Calculated properties

According to ωB97M-V//ωB97X-D3(BJ), the gas-phase ion-pair formation e⁻ + SeO2Cl → SeOCl⁺ + O⁻ + e⁻ (remark: not checked against measurements) has a minimum energy thermochemically required for the reaction at 0 K of 10.38 eV. At the r2SCAN-D4//ωB97X-D3(BJ) level, ion-pair production in the gas phase (e + SbClBr → SbBr⁺ + Cl⁻ + e) (remark: not checked against measurements) shows a minimum energy thermochemically required for the reaction at 0 K of 7.97 eV. At the ωB97M-V//ωB97X-D3(BJ) level, the gas-phase dissociative electron attachment e⁻ + GeCl2(NHMe2) → GeCl(NHMe2)⁻ (as loosely held pieces) + Cl (remark: not checked against measurements) shows a minimum energy thermochemically required for the reaction at 0 K of 3.67 eV. According to r2SCAN-D4//ωB97X-D3(BJ), the gas-phase dissociative electron attachment e⁻ + Cu(nacnac)(NH3) → Cu(NH3)⁻ + nacnac (nacnac: N,N'-dimethyl-2,4-pentanediiminato) (remark: not checked against measurements) has a minimum energy thermochemically required for the reaction at 0 K of 3.44 eV. According to PBE0-D3(BJ)//ωB97X-D3(BJ), the gas-phase dissociative electron attachment e⁻ + MgCl(OiPr) → MgCl⁻ + OiPr (remark: not checked against measurements) has a minimum energy thermochemically required for the reaction at 0 K of 2.31 eV. According to B2GP-PLYP-D3(BJ)//ωB97X-D3(BJ), the gas-phase dissociative ionization e⁻ + InH(OiPr) → In(OiPr) + H⁺ + 2 e⁻ (remark: not checked against measurements) has a minimum energy thermochemically required for the reaction at 0 K of 14.31 eV. According to r2SCAN-D4//ωB97X-D3(BJ), the gas-phase dissociative electron attachment e⁻ + ZnH(NHtBu) → Zn(NHtBu)⁻ + H (remark: not checked against measurements) has a minimum energy thermochemically required for the reaction at 0 K of 2.19 eV. At the PBE0-D3(BJ)//ωB97X-D3(BJ) level, the Cl-loss channel forming MoH2Cl2⁻ in DEA to gaseous MoH2Cl3 (remark: not checked against measurements) shows a minimum energy thermochemically required for the reaction at 0 K of 0.94 eV. According to ωB97M-V//ωB97X-D3(BJ), the gas-phase dissociative electron attachment e⁻ + nPrCHO → CH2CH2CHO + CH3⁻ (parent molecule: butanal) (remark: not checked against measurements) has a minimum energy thermochemically required for the reaction at 0 K of 3.73 eV. At the B2GP-PLYP-D3(BJ)//ωB97X-D3(BJ) level, the gas-phase dissociative ionization e⁻ + SiH(OEt)2 → SiH(OEt)⁺ + OEt + 2 e⁻ (remark: not checked against measurements; a structure keeps a stray imaginary mode) shows a minimum energy thermochemically required for the reaction at 0 K of 11.52 eV. At the ωB97M-V//ωB97X-D3(BJ) level, the gas-phase dissociative ionization e⁻ + VBr → V + Br⁺ + 2 e⁻ (remark: not checked against measurements; includes a large, rough spin-orbit shift; a ground state's spin is unsure) shows a minimum energy thermochemically required for the reaction at 0 K of 15.30 eV. At the PBE0-D3(BJ)//ωB97X-D3(BJ) level, the gas-phase dissociative electron attachment e⁻ + InCl(OEt) → In(OEt) + Cl⁻ (remark: not checked against measurements) shows a minimum energy thermochemically required for the reaction at 0 K of -1.41 eV. According to r2SCAN-D4//ωB97X-D3(BJ), the gas-phase dissociative ionization e⁻ + VI2 → VI⁺ + I + 2 e⁻ (remark: not checked against measurements; includes a large, rough spin-orbit shift) has a minimum energy thermochemically required for the reaction at 0 K of 10.57 eV. At the PBE0-D3(BJ)//ωB97X-D3(BJ) level, the gas-phase dissociative ionization e⁻ + SbPhCl2 → SbCl2 + Ph⁺ + 2 e⁻ (remark: not checked against measurements) shows a minimum energy thermochemically required for the reaction at 0 K of 11.10 eV. At the CCSD(T)//ωB97X-D3(BJ) level, the gas-phase dissociative ionization e⁻ + GaMe → Ga + CH3⁺ + 2 e⁻ (remark: not checked against measurements) shows a minimum energy thermochemically required for the reaction at 0 K of 12.47 eV. At the CCSD(T)//ωB97X-D3(BJ) level, dissociative electron ionisation of an isolated SiCl2(OH)2 molecule giving neutral SiCl(OH)2, Cl⁺ and 2 outgoing electrons (remark: not checked against measurements) shows a minimum energy thermochemically required for the reaction at 0 K of 17.84 eV.